Calculated properties

* bare Mo(110) slab, surface Mo atom (bonded to 10 Mo, and to 2 Cl of the adsorbate; 0.1 Å above the adsorbate-free surface's top heavy atom) beside reacted SiCl2 (split into Si (on Mo) and 2 × Cl (on Mo)), coverage 0.89 per nm²: r²SCAN on r²SCAN+rVV10 geometries (remark: other products may be lower) Bader charge of Mo (ground state) 0.26 e, Bader charge of Mo (with the core hole, counting its charge) -0.16 e
* molybdenite (MoS2) (P63/mmc), point defect H_i, 2H polytype, at the measured lattice, charge +1, atom: Mo with 6 S at 2.37 to 2.42 Å, 3.4 Å from the defect: r²SCAN Bader charge of Mo (ground state) 1.23 e, change in the Bader charge of Mo (from the perfect crystal) -0.01 e